formula & space group & case & functional & remark & substitutional energy [eV] \\
\hline
WSSe & - & P incorporated on the S sublattice (P$_\text{S}$) in a sheet, 1/12 substitution & PBEsol & doubtful & 1.96 \\
rhombohedral Mg$_{17}$La$_2$ & R$\bar{3}$m, rhombohedral & Lu incorporated on the La sublattice (Lu$_\text{La}$), 1/4 substitution & PBEsol & - & 1.06 \\
trigonal Hf$_2$CN & P$\bar{3}$m1, trigonal & Bi incorporated on the Hf sublattice (Bi$_\text{Hf}$), 1/18 substitution & PBEsol & - & 7.01 \\
ε-ZrH2 & I4/mmm & N substituting for H, 1 in 32 & LDA & doubtful: it includes the strain energy of another functional's geometry & -1.80 \\
triclinic SiGe & P1, triclinic & Al incorporated on the Si sublattice (Al$_\text{Si}$) (site 3 of 6), 1/12 substitution & LDA & doubtful: it includes the strain energy of another functional's geometry & 0.64 \\
BC8 silicon & - & Ga at a substitutional site (Ga$_\text{Si}$), 1/32 substitution & r²SCAN & - & 0.42 \\
orthorhombic NbTa$_3$S$_8$ & Pmm2, orthorhombic & P incorporated on the S sublattice (P$_\text{S}$) (site 1 of 4), 1/16 substitution & PBE+D3(BJ) & - & 1.88 \\
trigonal TiZr$_2$N$_3$ & P$\bar{3}$m1, trigonal & Hf incorporated on the Zr sublattice (Hf$_\text{Zr}$), 1/8 substitution & PBEsol & doubtful & 0.04 \\
In4AsP3 & P-43m & Ge substituting for P, 1 in 12 & PBE & doubtful & 1.30 \\
trigonal Zn$_5$MgO$_6$ & P31m, trigonal & F incorporated on the O sublattice (F$_\text{O}$) (site 2 of 3), 1/18 substitution & RPBE & doubtful: it includes the strain energy of another functional's geometry & -0.13 \\
phenacite-type germanium(IV) nitride & - & O incorporated on the N sublattice (O$_\text{N}$) (site 1 of 2), 1/16 substitution & MACE-MPA-0 (machine-learned potential) & - & -1.79 \\
monoclinic Al$_2$GaN$_3$ & Pm, monoclinic & Ti incorporated on the Ga sublattice (Ti$_\text{Ga}$) (site 1 of 2), 1/4 substitution & PBE & - & -0.36 \\
tetragonal Ga$_2$SbP & P$\bar{4}$m2, tetragonal & Te incorporated on the P sublattice (Te$_\text{P}$), 1/8 substitution & PBE+D4 & doubtful: it includes the strain energy of another functional's geometry & 0.58 \\
2H delafossite copper indium oxide & - & Cd incorporated on the In sublattice (Cd$_\text{In}$), 1/8 substitution & PBE & - & 1.72 \\
hexagonal NbTi$_5$ & P6/mmm, hexagonal & Zr incorporated on the Ti sublattice (Zr$_\text{Ti}$) (14-fold site), 1/30 substitution & PET-OMat-S (machine-learned potential) & - & 0.22 \\
orthorhombic VTiGe$_4$ & F222, orthorhombic & Nb incorporated on the vanadium sublattice (Nb$_\text{V}$), 1/6 substitution & PBEsol & - & -0.56 \\
trigonal GaBN$_2$ & P3m1, trigonal & Sn incorporated on the Ga sublattice (Sn$_\text{Ga}$) (site 1 of 3), 1/12 substitution & PBEsol & - & 4.49 \\
trigonal SiC (silicon carbide) & P3m1, trigonal & N incorporated on the C sublattice (N$_\text{C}$) (site 3 of 5), 1/20 substitution & PBEsol & - & -0.70 \\
Ta2NbWAl12 & Pmmm & Zn substituting for Al (site 1 of 6), 1 in 24 & LDA & doubtful: it includes the strain energy of another functional's geometry & -0.08 \\
rhombohedral InGaZnO$_4$ (IGZO) & R3m, rhombohedral & Pb incorporated on the Ga sublattice (Pb$_\text{Ga}$), 1/4 substitution & LDA & doubtful: it includes the strain energy of another functional's geometry & 4.03 \\
trigonal Pb$_3$S$_2$Te & P$\bar{3}$m1, trigonal & Cl incorporated on the Te sublattice (Cl$_\text{Te}$), 1/4 substitution & PET-OMat-S (machine-learned potential) & - & -1.01 \\
Hf3Zr2Se10 & P-3m1 & P substituting for Se (site 1 of 5), 1 in 30 & r²SCAN & doubtful: it includes the strain energy of another functional's geometry & 2.25 \\
triclinic GeSi$_2$ & P1, triclinic & Al incorporated on the Ge sublattice (Al$_\text{Ge}$) (next to 1 Ge and 3 Si), 1/8 substitution & PBE & doubtful: it includes the strain energy of another functional's geometry & 0.56 \\
tetragonal ZnCr$_2$S$_4$ (zinc thiochromite) & I4$_1$/amd, tetragonal & Ga incorporated on the Zn sublattice (Ga$_\text{Zn}$), 1/4 substitution & SevenNet-0 (machine-learned potential) & - & 0.26 \\